Simulation summary

B2 Mg1 S6 Sr2 (C2/m), N substituting for S (3-fold site), on 1 of 18 sublattice sites by DFT (PBE) -> total spin magnetic moment of the cell 1 μB, max. atomic spin moment m_s 0.793 μB
Al1 Ga1 P2 (P3m1), O substituting for P (next to 3 Al and 1 Ga), on 1 of 18 sublattice sites by DFT (PBEsol) (remark: doubtful) -> total spin magnetic moment of the cell 0.499 μB, max. atomic spin moment m_s 0.103 μB
Ba4 Cl7 I1 (Pm), neutral H in an interstitial position, 24 atoms per supercell by PBE+D3 -> total spin magnetic moment of the cell 1 μB
Al2 Ga1 N4 Sc1 (P3m1), Si substituting for Al (site 1 of 2), on 1 of 8 sublattice sites by DFT (PBEsol) -> total spin magnetic moment of the cell 0.938 μB, max. atomic spin moment m_s 0.074 μB
rutile titanium dioxide, In substituting for Ti, 25% In-doped by DFT (PBE) (remark: doubtful: the moment doesn't fit the electron count, so bands are partly filled on this k-mesh) -> total spin magnetic moment of the cell 0.846 μB, max. atomic spin moment m_s 0.132 μB
beta-gallium selenide, Sb substituting for Se, on 1 of 16 sublattice sites by DFT (LDA) (remark: doubtful) -> total spin magnetic moment of the cell 0.020 μB, max. atomic spin moment m_s 0.003 μB
Al1 N2 Sc1 (P4/mmm), neutral Sc vacancy defect, 64 atoms per supercell by DFT (LDA) (remark: doubtful: the moment doesn't fit the electron count, so bands are partly filled on this k-mesh) -> total spin magnetic moment of the cell 0.608 μB, max. atomic spin moment m_s 0.153 μB
SiGe (P3m1), P substituting for Si (next to 3 Ge and 1 Si), 1 in 12 by DFT (PBE) (remark: doubtful) -> total spin magnetic moment of the cell 0.367 μB, max. atomic spin moment m_s 0.024 μB
Ge1 N4 Si2 (Pm), C substituting for N (site 3 of 8), 12.5% C-doped by DFT (LDA) -> total spin magnetic moment of the cell 0.972 μB, max. atomic spin moment m_s 0.356 μB
Y2Mn2O7 (Fd-3m), neutral Y vacancy, 44-atom cell by DFT (PBE) -> total spin magnetic moment of the cell 21 μB, max. atomic spin moment m_s 2.374 μB
HfSeS (P3m1), Al substituting for Hf (site 1 of 2), 1 in 8 by vdW-DF-cx (remark: doubtful) -> total spin magnetic moment of the cell 0.003 μB, max. atomic spin moment m_s 0.000 μB
Ge2 N2 O1 (Cm), neutral Ge vacancy defect, 30 atoms per supercell by revPBE+D3(BJ) -> total spin magnetic moment of the cell 4 μB, max. atomic spin moment m_s 1.001 μB